| compound | space group | method | bulk modulus B0 [GPa] |
|---|---|---|---|
| ZnAuZrSc | P4mm | MACE-MPA-0 (machine-learned potential) | 91 |